COZr4 (space group Pnc2), neutral Zr_{i}, supercell of 24 atoms by r2SCAN → density of states within about 0.4 eV of the Fermi level 0.584 states/eV per atom
ScIrGa2 intermetallic, film with its surfaces parallel to the (110) planes, ca. 8 Å thick, in the ordered crystal's own setting by PBEsol → density of states within about 0.2 eV of the Fermi level 0.599 states/eV per atom
potassium sodium scandium fluoride K2NaScF6, film with its surfaces parallel to the (100) planes, roughly 12 Å in thickness, outermost F sites occupied by Br by PBEsol → ionization energy 7.2 eV
ScBiO4 (space group P2/c), (001) surface, 8.0 Å film by PBEsol → surface energy 1.3 J/m2
Gd2Au2Sn intermetallic (space group P4/mbm), (100) facet, 3.9 Å thick film by PBEsol → net moment 2.9 μB/atom
magnesium tin fluoride MgSnF6 (space group R-3), Bi_{Sn}, substitution level 1/4 by DSH (remark: doubtful: differences from other cells or methods may come from unequal k-meshes, smearings or other settings) → largest spin moment on one atom 0.353 μB
yttrium scandium antimonide Y4ScSb5, film with its surfaces parallel to the (100) planes, around 14 Å thick, {310} surface in the parent cubic setting, substitutional Lu on the outermost Y sites by N12 → work function 3.9 eV
Ni2InSnBi2 intermetallic (space group P4_2/mcm) by HSE06 → density of states within about 0.4 eV of the Fermi level 0.378 states/eV per atom, energy of mixing from Ni2InSn3 and Ni2InBi3 in the P42/mcm structure 23.52 meV/atom